Calculated properties

rSCAN predicts that TaV2C3 (space group Immm) (remark: doubtful: it includes the strain energy of another functional's geometry) has an energy of mixing from TaC and VC in the Fm-3m structure of 39.77 meV/atom.